{"formula": "monoclinic ZrNbSn2Te2Se6", "sg": "Pm, #6", "xc": "MACE-MPA-0 (machine-learned potential)", "remark": "doubtful: it includes the strain energy of another functional's geometry", "formation energy [eV atom⁻¹]": -0.6}